{"formula": "AlB2-type NbB2", "case": "carbon substitutional on boron, biaxial ε∥ = +1.2% on (0001), 6.25% C", "xc": "DFT-PBEsol", "lattice constant a [Å]": 3.133, "lattice constant c [Å]": 3.265, "mean distance from the doped site to its 3 nearest neighbours [Å]": 1.761, "change in volume per atom [%]": 0.314}